Calculations on the cubic barium platinum germanide BaPtGe(110) surface in P213 with r2SCAN yield a ΔE_ads of undissociated H2 at the r²SCAN level of -0.08 eV.